First-principles data

When Ruddlesden-Popper Sr2TiO4 ((001) film at -3% biaxial strain, space group Cmce) is calculated with DD-PBE0 on r²SCAN+rVV10 geometries (remark: not checked against measurements), the calculated energy band gap is 4.09 eV. We ran ωB97M-V//ωB97X-D3(BJ) on the gas-phase dissociative electron attachment e⁻ + Pd(O2CH) → Pd + O2CH⁻ (remark: not checked against measurements) and found that its thermochemical onset at 0 K is -0.61 eV. We ran LDA on w-GaN:La with La at 33.3% of cation sites ((0001) thin film under -2% biaxial strain, one quasirandom Ga32La16N48 supercell, monodomain state) (remark: not checked against measurements; functionals disagree widely) and found that its e33 is 0.34 C/m². We ran r2SCAN on an O atom (bonded to 1 In, 1 Ga and 1 Zn; to 1 In, 2 Ga and 1 Zn without the defect; 3.85 Å from the defect) at interstitial H (charge -1; as a hydroxyl; nearest metals Ga at 2.5 Å, Ga at 2.6 Å, Ga at 2.6 Å, In at 2.9 Å and In at 2.9 Å) in amorphous In-Ga-Zn oxide (In:Ga:Zn = 2:3:1) (remark: such values missed their lab check; a learned potential made the glass; it may ionize in a larger cell; metals trap two of the electrons, and in HSE06 such forms are almost never as stable as charge +1; the sign means little, as η is near 1) and found that its oxygen-17 quadrupolar coupling C_Q is -5.07 MHz and its quadrupole asymmetry parameter η is 0.91. We ran PBEsol on w-AlN:Yb with Yb at 25% of cation sites (no applied stress, one SQS realization with cell contents Al36Yb12N48) (remark: not checked against measurements) and found that its a lattice parameter is 3.273 Å and its c-axis lattice constant is 5.083 Å. We ran r²SCAN ΔSCF on r²SCAN+rVV10 geometries on a surface Rh atom (bonded to 9 Rh, and to Si of the adsorbate; 0.1 Å above the adsorbate-free surface's top heavy atom) beside reacted SiMeCl3 (split into CH3Cl2Si (on Rh) and Cl (on Rh)) on adsorbate-free Rh(111) (adsorbate coverage of 1.01 per nm²) (remark: its lab check passed, but had no case like this; other products may be lower) and found that its Rh 3d5/2 core-level binding energy relative to EF (calibrated against one experimental peak) is 307.21 eV, its EB(Rh 3d5/2) − EB(substrate Rh 3d5/2) is -0.01 eV, its initial-state Rh 3d5/2 chemical shift referenced to the substrate signal is -0.36 eV and its final-state (screening) contribution to the Rh 3d5/2 binding energy shift from the substrate line is 0.35 eV. We ran r²SCAN+rVV10 on wurtzite AlN:Hf with 6.25% cation-site substitution and 2.08% of cation sites vacant for charge compensation (no applied stress, one SQS realization with cell contents Al44Hf3N48) and found that its Q_Bader(Al), mean is 2.50 e, its Q_Bader(Hf), mean is 2.34 e and its Q_Bader(N), mean is -2.44 e. When an ordinary near-interface As–As bond in Al2O3/In0.5Ga0.5As(001) (As-terminated substrate) (1.2 Å into the In0.5Ga0.5As from interface 2, the lower As-terminated (001) face of In0.5Ga0.5As against Al2O3, total charge 0, reaction: As-As + H2 → As-H + H-As) is calculated with HISS (remark: one path at one site in one model; not checked against measurements), the initial-state energy, EIS, with the lone neutral site and H2 in the gas phase as the energy zero is 0.11 eV and the energy change from the isolated neutral site and gaseous H2 to the final state is -0.11 eV. We ran HSE06//r²SCAN+rVV10 on the removal of one surface atom as HfF4(g) on restructured clean m-HfO2(001) after substituting 2 F for each of 5.7 O atoms per nm² (cell area 1.05 nm²) (remark: not checked against measurements; an upper bound) and found that its removal energy at the easiest site found, with any ligands taken from the surface is 3.66 eV. We ran r2SCAN on Sr at the Ga position (SrGa) in zinc indium gallium oxide ZnInGaO4 [R3m] and found that its unpaired electron count at charge 0 is 1 and its unpaired electron count at charge -1 is 0.0. We ran optB88-vdW//r²SCAN+rVV10 on bis(cyclopentadienyl)dimethylhafnium adsorbed on a full inhibitor layer of butanal (bound by butanal → C4H8O*; 0.9 per nm²) on NH2/NH-terminated amorphous Si3N4 (4.3 NH2/nm², 4.3 NH/nm²) (supercell area of 1.16 nm²) (remark: not checked against measurements; one patch of a glass that a learned potential made; the slab has a lower form) and found that its energy of molecular adsorption, with negative values meaning bound is -1.10 eV. We ran B2GP-PLYP-D3(BJ)//ωB97X-D3(BJ) on the electron-induced loss of a singly charged fluorine cation from gas-phase SnF2Cl2 leaving neutral SnFCl2 and 2 free electrons (remark: not checked against measurements) and found that its thermochemical onset at 0 K is 21.91 eV. When an In atom (bonded to 6 O; 3.70 Å from the defect) at an O vacancy (charge +2; the missing O was bonded to 2 In, 1 Ga and 1 Zn; nearest metals Zn at 2.1 Å, In at 2.5 Å, In at 2.5 Å, Ga at 2.7 Å and In at 3.5 Å) in amorphous In-Ga-Zn oxide (In:Ga:Zn = 3:1:1) is calculated with r2SCAN (remark: such values missed their lab check, which had only other elements; a learned potential made the glass; includes a lasting rearrangement of the glass), the C_Q (e²qQ/h) of ¹¹⁵In is -162 MHz and the quadrupole asymmetry parameter η is 0.71. We ran HSE06 on r²SCAN+rVV10 geometries on orthorhombic antipolar ZrO2 (space group No. 61, Pbca) containing titanium on 6.25% of its cation sites (εxx = εyy = +1% referred to the polar phase's (111) plane, this phase's own lowest-energy orientation, one SQS realization, Zr30Ti2O64) (remark: not checked against measurements) and found that its highest occupied level relative to that of the polar Pca2_1 film, aligned at the anions is -0.07 eV and its conduction-band-minimum shift from the polar Pca21 film's value, anion-aligned is -0.20 eV. We ran r²SCAN+rVV10 on rescaled r²SCAN geometries on C trapped at a vacancy of Al in RuAl [Pm-3m] (C next to 4 Ru and 1 Al, including the vacancy's formation, C taken from diamond, removed Al referred to the pure element) (remark: not checked against measurements) and found that its solution energy E_sol excluding zero-point energy is 4.00 eV. We ran r2SCAN on the 180° polarization domain wall on (31-40) in wurtzite-structure SiC (IDB* structure, kink-kink separation 3.5 cells, kink-mediated wall motion using the existing kinks) (remark: not checked against measurements) and found that its EDW is 512.5 mJ/m², its domain-wall migration barrier per unit area is 281.5 mJ/m² and its ΔP across the domain wall is 381.9 μC/cm². We ran PBEsol ΔSCF on r²SCAN+rVV10 geometries on a surface O atom (bonded to H and In, and to Hf of the adsorbate; 0.8 Å above the adsorbate-free surface's top heavy atom) beside the adsorbed product of the step O-H* + HfCl4 → O-HfCl3* + HCl on hydroxylated bixbyite In2O3(111), with 3.4 bridging OH per nm² (coverage 0.56 per nm²) (remark: its lab check passed, but had no case like this; the product may have lower forms) and found that its O 1s BE (vs. E_vac of the adsorbate-free surface, one-point calibration to experiment) is 536.02 eV and its EB(O 1s) − EB(substrate O 1s) is 1.97 eV. When the Σ79 (10 7 3)[-111] symmetric tilt grain boundary in bcc W is calculated with r2SCAN, the minimum W-W distance is 2.47 Å. When one Nb atom on free-standing pristine monolayer 1H-MoSe2 (where it lands) is calculated with r²SCAN+rVV10 (remark: this method missed its lab check), the distance from the sheet's mid-plane is 3.07 Å. We ran transition-state theory on PBE0-D3(BJ) on the gas-phase reaction Zr(NHEt)(NMe2)3 → Zr(NH2)(NMe2)3 + C2H4 (remark: not checked against measurements) and found that its log10 of the first-order rate coefficient at the high-pressure limit, in s⁻¹, at 200 °C is -16.1, its log10 of the first-order rate coefficient at the high-pressure limit, in s⁻¹, at 300 °C is -11.0 and its log10 of the first-order rate coefficient at the high-pressure limit, in s⁻¹, at 400 °C is -7.3. We ran LAK with a full core hole on r²SCAN geometries on an O atom (neighbours Zn at 2.04 Å (which has 4 O), In at 2.18 Å (5 O), In at 2.20 Å (5 O), In at 2.25 Å (6 O)) in amorphous indium gallium zinc oxide with an atomic ratio of In:Ga:Zn = 2:1:1 (pristine structure from quench run 3, 1 eV line broadening, absolute energy scale set by the measured peak of ZnO) (remark: such values missed their lab check; a learned potential made the glass) and found that its O K-edge XANES onset energy at σ = 0.25 Mb is 531.55 eV, its centroid energy of the O K-edge absorption spectrum between 528 and 548 eV is 538.12 eV, its position of the 1st of 3 absorption peaks at the O K edge is 533.9 eV, its absorption peak position E_peak at the O K edge (peak 2 of 3) is 537.2 eV and its O K-edge XAS peak energy E_peak (3rd of 3) is 545.6 eV. When S substituting for Ge at the (111) coherent twin boundary in Ge [Fd-3m] (0 charge state, referenced to the corresponding site in the bulk) is calculated with PBEsol on rescaled r²SCAN geometries (VASP) (remark: not checked against measurements; a lower structure may be missing), the relative energy of the site with local hexagonal stacking at a distance of 1.2 Å from the middle of the fault is -0.178 eV and the E_site at d = 2.1 Å from the fault center (cubic layer) is -0.220 eV. When the reaction H* + H* → H2(g) (recombinative desorption) at neighbouring atoms of two dimers in one row (Si-H and Si-H) on H-terminated Si0.5Ge0.5(001)-(2×1), pseudomorphically strained to Si (−2.0%) (surface supercell of 2.36 nm²) is calculated with RPBE//r²SCAN+rVV10 (remark: not checked against measurements; one random arrangement of the alloy), the ΔE_rxn (separated products) is 2.14 eV, the pre-desorption reaction energy (to adsorbed products) is 2.17 eV and the energy needed to release the adsorbed product into the gas phase is -0.03 eV. When the cobalt silicide CoSi [P213] is calculated with r2SCAN (remark: not checked against measurements), the Schottky formation energy per f.u. (isolated vacancies) is 2.47 eV, the energy to form two complementary antisites, unbound and far apart is 4.96 eV, the E_f(V_Co + Co_i) at infinite separation is 5.57 eV and the E_f(V_Si + Si_i) at infinite separation is 8.36 eV.